First-principles data

| formula | symmetry | case | functional | remark | result |
|---|---|---|---|---|---|
| Ti2Nb2CN3 | P4mm | (110) surface, 4.3 Å film | r2SCAN+rVV10 | - | surface formation energy 1.72 J/m2 |
| hexagonal TaFeB$_4$ | P6/mmm | neutral Fe on the Ta site (FeTa), 24-atom host supercell, chemical potentials taken from the elemental phases | DFT (r2SCAN) | doubtful: it includes the strain energy of another functional's geometry | ΔE$_f$ 2.80 eV |
| tetragonal Y$_2$Zn$_2$Al | P4/mbm | (100) facet, t$_{film}$ = 10.4 Å | WC | doubtful: it includes the strain energy of another functional's geometry | surface formation energy 1.53 J/m2 |
| RhAu2Zn3 | P4/mmm | - | PET-OMat-S (machine-learned potential) | - | G$_H$ 33.72 GPa; Hill-averaged Young's modulus 92.66 GPa; elastic stiffness c11 154.4 GPa; elastic stiffness c12 108.3 GPa; elastic stiffness c13 110.0 GPa; elastic stiffness c33 138.0 GPa |
| orthorhombic Mn$_3$B$_2$O$_6$ | Pnnm | - | DFT (LDA) | not the ground state | maximum local spin moment 4.822 Bohr magnetons |
| monoclinic VCdI$_4$ | C2/m | sheet, thickness of 2 layers | HSE12s | - | EA 3.88 eV |
| trigonal BaFeO$_6$I | P312 | (11$\bar{2}$0) facet, t$_{film}$ = 5.2 Å | DFT (PBEsol) | not the ground state | net magnetic moment μ 0.11 μ_B/atom |
| hexagonal Be$_2$Re | P6$_3$/mmc | (10$\bar{1}$0) facet, t$_{film}$ = 11.3 Å | PBEsol+SOC | doubtful: it includes the strain energy of another functional's geometry | surface formation energy 3.95 J/m2 |